Calculated properties

Crystal, Symmetry, Case, Functional, Remark, Result
clean α-Al2O3(0001), -, "intact adsorbed WF6, at a coverage of 0.73/nm²", r2SCAN on r2SCAN+rVV10 geometries, "partly dissociated, with a bond stretched by over 18%; at best metastable, as a reacted form is lower; a bond of the surface opens", vacuum level with the adsorbate relative to that of the adsorbate-free surface 0.67 eV
"single Cu adatom at an Al-substituted close-packed step of Cu(100), with every second edge atom replaced by Al", -, -, transition-state theory on r2SCAN+rVV10, this method missed its lab check on barriers; the added element's arrangement is assumed, rate constant k(25 °C) per path for descent of the step by hopping 0.79 s⁻¹; rate constant k(100 °C) per path for descent of the step by hopping 280 s⁻¹; rate constant k(250 °C) per path for descent of the step by hopping 230000 s⁻¹; rate constant k(400 °C) per path for descent of the step by hopping 9.4e+06 s⁻¹
GaN, P63mc, "Mg interstitial at an a-type TED, Burgers vector 1/3⟨11-20⟩, line along [0001], glide plane (1-100), core structure: 8 ring, one defect per 10.4 Å of line", dielectric-dependent r2SCAN hybrid on r2SCAN geometries, "the same calculation in r2SCAN missed its lab check in Si; the clean core has a lower form, which was corrected for; the core shifts or is rebuilt, so it depends on the defects' spacing", "Eb to the dislocation (Eb > 0 attractive), EF at midgap, q_core = 0, q_bulk = +2 3.94 eV"
AbC BcA stacking configuration of the parallel HfSe2-on-ZrSe2 bilayer, -, "sites labeled bottom to top, uppercase for anions and lowercase for cations, strained to the same lattice parameter", r2SCAN+rVV10, not checked against measurements, valence band edge Ev at the zone centre relative to the vacuum above the top surface -5.904 eV; layer 1 character of the valence-band maximum (bottom layer = 1) 73 %; layer 2 character of the valence-band maximum (bottom layer = 1) 27 %; conduction band minimum at M relative to the top vacuum level -5.200 eV; fraction of the CBM state localized on layer 1 from the bottom 88 %; fraction of the CBM state localized on layer 2 from the bottom 12 %
α-quartz SiO2(10-10) with 7.6 vicinal silanols per nm², -, "etch step (*O)3Si(OH) + HCl(g) → (*O)3SiCl + H2O(g) (HCl replacing OH), computational cell spanning 1.31 nm² in the surface plane", r2SCAN+rVV10, -, "E_HOMO − E_vac of the slab (after the step, any gaseous product desorbed) -8.26 eV; slab LUMO energy vs. vacuum after reaction, with any gas-phase product removed -2.05 eV; outward surface dipole change per cell from before to after the step, with any gas-phase product removed 0.00 e Å"
amorphous oxide of In and Zn in the atomic ratio 1:3, -, "Zn atom (bonded to 4 O; to 5 O without the defect; 3.18 Å from the defect) at interstitial H (charge -1; as H on metal; nearest metals Zn at 1.6 Å, Zn at 1.9 Å, In at 2.7 Å, Zn at 2.9 Å and Zn at 2.9 Å)", LAK on r2SCAN geometries, such values missed their lab check; a learned potential made the glass; usually not the lowest form at this charge; includes a lasting rearrangement of the glass, C_Q(⁶⁷Zn) 18.3 MHz
Ga2O3 in the amorphous phase, -, "H atom (neighbours Ga at 1.54 Å (which has 3 O), Ga at 1.93 Å (4 O); nearest O at 2.38 and 2.50 Å) at an O vacancy holding one H (charge 0; as H on metal; the missing O was bonded to 3 Ga; nearest metals Ga at 1.4 Å, Ga at 1.8 Å, Ga at 2.6 Å, Ga at 3.4 Å and Ga at 3.5 Å)", DFT (r2SCAN), a learned potential made the glass; this form is never the stable one in HSE06, site-projected s spin magnetisation (PAW sphere) 0.001 electrons
Br2 + InCl2(AsH2)(H2O) → AsH2Br + InBrCl2(H2O) (in water), -, "undissociated solutes at 1 mol L⁻¹ in pure water, no explicit solvent molecules", ωB97M-V/C-PCM//B3LYP-D4, checked against only a few measurements, free-energy change ΔG from reactants to products at 25 °C -179.5 kJ/mol
gas-phase DEA channel BCl2(NSi2H6) + e⁻ → BCl(NSi2H6)⁻ (rearranged) + Cl, -, -, ωB97M-V//ωB97X-D3(BJ), not checked against measurements, thermochemical onset at 0 K 2.54 eV
adsorbed SiF3I on the Si-terminated (011) facet of PtSi (axes chosen so that b < a < c), -, -, r2SCAN+rVV10//rev-vdW-DF2, the same calculation in rev-vdW-DF2 missed its lab check on binding energies, adsorption free energy in the harmonic approximation at 200 °C and 10 Pa 0.82 eV; adsorption free energy in the harmonic approximation at 300 °C and 10 Pa 1.06 eV; adsorption free energy in the harmonic approximation at 400 °C and 10 Pa 1.30 eV
amorphous SiO_x (x = 1.5) in a supercell of composition Si44O66, -, "reaction Si-Si + NH3 → Si-NH2 + H-Si of one molecule with one Si-Si bond, cleaving one typical 2.29 Å bond, attacked Si center with 2 O and 2 Si ligands, leaving Si with 1 O and 3 Si, angles to the bond at the leaving atom 101°, 104° and 110°", r2SCAN on r2SCAN+rVV10 geometries, "barely checked against measurements; the glass is a bond-switching model; other bonds change too; probably about 0.2 eV too low, to judge by coupled cluster on molecules", energy of the transition state with respect to the separated reactants (free molecule and glass) 2.90 eV; reaction barrier measured from the molecule's most stable state beside the bond 3.31 eV
baddeleyite (ZrO2), -, "Al_Zr-V_O complex, most stable configuration of each charge state", hybrid DFT (HSE06), not checked against measurements, "defect relaxation volume in charge state -1 at EF = E_VBM -4.8 Å^3; defect relaxation volume in charge state -1 at EF = E_CBM -4.2 Å^3; sensitivity of the defect formation energy to biaxial tensile strain in the (001) plane, charge state -1, electron chemical potential at the VBM 103 meV/%; strain coefficient of the formation energy for uniaxial stress along [100], tension positive, charge state q = -1, EF = VBM -15 meV/%"
wurtzite GaN with Sc on 16.7% of the cation sites, -, "(0001) film at 0% biaxial strain, one quasi-random Ga40Sc8N48 cell, single domain", r2SCAN+rVV10, this method missed its lab check, "effective thin-film piezoelectric coefficient d33,f (substrate-clamped, along the surface normal) 3.89 pm/V"
wurtzite AlN, P63mc, "point defect Si_N, net magnetization 0 μB (q = +5), 1 μB (q = +4), metastable geometry for q = +4", hybrid DFT (HSE06), the same atoms are lower as another defect; it has rearranged away from the named sites; one charge is never the lowest (negative U); an unsure charge correction; such energies were too low in their lab check, "vertical luminescence energy for conduction-band electron capture, initial defect charge +5 2.16 eV; vertical valence-band-to-defect transition energy, initial charge +5 3.44 eV"
HfO2 in the monoclinic P21/c phase, -, "coherent with the (111) plane of the polar phase at +3% biaxial strain, in its own most stable orientation", r2SCAN+rVV10, -, average Born effective charge of Hf 5.15 e; average Born effective charge of O -2.58 e
ScOs3B4, Cmcm, "r²SCAN geometry, a < c < b setting", r2SCAN + Boltzmann transport with a constant relaxation time, this method missed its lab check on Hall coefficients for a constant mean free path; the mean Hall coefficient's sign depends on the scattering that is assumed; so anisotropic that a polycrystal's value can lie far from the mean, "ordinary Hall coefficient R0 at 295 K in a weak field parallel to a (negative for electron-like carriers) 5.13 ×10⁻¹⁰ m³/C; ordinary low-field Hall coefficient RH for B ∥ b at 295 K (negative for electrons) -0.618 ×10⁻¹⁰ m³/C; ordinary Hall resistivity per unit field ρH/B at 295 K for weak B along c (negative for electron-like conduction) -9.66 ×10⁻¹⁰ m³/C; orientation-averaged normal Hall coefficient at 295 K (low field, negative for n-type conduction) -1.72 ×10⁻¹⁰ m³/C"